{"formula": "WMo₃S₄Se₄", "sg": "Cm, No. 8", "case": "neutral V_Se defect (site 2 of 4), 24-atom cell, chemical potentials of the pure elements", "xc": "PET-MAD-S 1.6+D3(BJ) (machine-learned potential)", "energy of formation [eV]": 3.29}
{"formula": "MgCdZnO3", "sg": "Cm", "case": "(010) surface, 5.0 Å film", "xc": "DFT (PBE)", "theoretical energy gap [eV]": 1.49}
{"formula": "ordered AlP₀.₅As₀.₅", "sg": "R3m, No. 160", "case": "(112̄0) surface plane, 7.9 Å slab", "xc": "RPBE", "theoretical smallest direct gap [eV]": 1.582}
{"formula": "Ti₆C₅N", "sg": "C2/m, No. 12", "xc": "DFT (LDA)", "volume per atom [Å^3/atom]": 9.6}